Simulation summary

When a single Ti adatom on Mo(110) with both in-plane lattice constants reduced by 3% is calculated with RPBE (remark: not checked against measurements), the surface migration energy by the hopping mechanism, easiest direction is 0.315 eV.
When gaseous ZrFCl3 (name: trichlorofluorozirconium) is calculated with binary-encounter-Bethe (BEB) theory on G0W0 levels//ωB97X-D3(BJ) (remark: not checked against measurements), the electron-impact total ionization cross section (TICS) at 15 eV is 1.50 Å², the electron-impact total ionization cross section (TICS) at 20 eV is 5.11 Å², the electron-impact total ionization cross section (TICS) at 30 eV is 9.91 Å², the electron-impact total ionization cross section (TICS) at 50 eV is 13.8 Å², the electron-impact total ionization cross section (TICS) at 70 eV is 14.7 Å² and the electron-impact total ionization cross section (TICS) at 100 eV is 14.4 Å².
When an O atom (bonded to 1 In, 1 Ga and 2 Zn; 3.74 Å from the defect) at interstitial H (charge +1; as a hydroxyl; nearest metals Ga at 2.5 Å, Ga at 2.5 Å, Ga at 3.3 Å, Zn at 3.4 Å and Ga at 3.5 Å) in amorphous 1:3:2 indium-gallium-zinc oxide is calculated with LAK on r²SCAN geometries (remark: such values missed their lab check; a learned potential made the glass; the sign means little, as η is near 1), the ¹⁷O QCC (C_Q) is -1.94 MHz.
We ran r2SCAN meta-GGA on a Ga atom (neighbours O at 1.88, 1.91, 1.95, 1.96 and 1.98 Å; nearest metal Ga at 2.71 Å) in amorphous GaZnO_x (Ga/Zn = 5/1) (defect-free, quenched sample 3) (remark: not checked against measurements; a learned potential made the glass) and found that its Ga 1s binding energy shift in the initial-state approximation, relative to the Ga mean in the pristine film is -0.15 eV.
We ran r2SCAN meta-GGA on an interstitial Fe in OSG (SiCOH) (a quarter of bridging linkages CH2) (charge -1, mean over cells' lowest sites) (remark: the glass is a bond-switching model) and found that its q_Bader(Fe) is 0.51 e and its net spin moment is 3 Bohr magnetons.
We ran r2SCAN meta-GGA on grain boundary diffusion of B along the Σ5 (210)[001] symmetric tilt grain boundary in fcc Cu (remark: this method missed its lab check; may depend on the cell's width) and found that its energy barrier for interstitial boron migration parallel to [1-20] is 1.45 eV.
When B on Ru's site in amorphous Ru80P20 (mean over sites) is calculated with RPBE on r²SCAN geometries (remark: not checked against measurements; a learned potential made the glass), the ΔE_sub, reference: bulk B, bulk Ru is 0.20 eV.
When tmm adsorbed on Hf/N-terminated HfN(100) (tmm: trimethylenemethane) is calculated with rev-vdW-DF2, the smallest bond length between C of the adsorbate and Hf of the surface is 2.41 Å and the max. C-C bond length (adsorbate) is 1.46 Å.
When interstitial O near a-SiO2 on a-InGaZnO4, model 2 (6.3 Å into the amorphous InGaZnO4 from interface 2, bonded to 1 Ga + 1 In + 1 Zn at charge +2, bonded to 1 Ga + 1 In + 1 Zn at charge -2) is calculated with r2SCAN meta-GGA (remark: one site in one model; a metastable level in HSE06; the glass itself may hold the carrier; the defect moves or rebonds away from this site; its depth differs with its charge; the same calculation in HSE06 missed its lab check), the thermodynamic charge-state transition energy (0/-1) measured from the valence band top of amorphous InGaZnO4 is 0.92 eV.
When the gas-phase dissociative ionization e⁻ + GeCl(NMe2) → GeCl + NMe2⁺ (rearranged) + 2 e⁻ is calculated with PBE0-D3(BJ)//ωB97X-D3(BJ) (remark: not checked against measurements), the thermochemical threshold at 0 K is 9.11 eV.
We ran r2SCAN meta-GGA on the (Si_{As}–Si_{As}) defect complex in gallium arsenide (GaAs) (charge 0, atom: Si with 4 Ga at 2.38 to 2.45 Å, part of the defect) (remark: the ground state's spin is unsure) and found that its ground-state Bader charge of Si is -0.11 e.
When a (111) superlattice of perovskite SrZrO3 and BaZrO3 (1 and 1 cation planes in turn, stress-free, space group Pmn21) is calculated with r²SCAN+rVV10 (remark: not checked against measurements), the fractional contribution of oxygen to the valence band edge is 0.97, the proportion of the conduction band edge derived from zirconium states is 0.86 and the proportion of the conduction band edge derived from oxygen states is 0.07.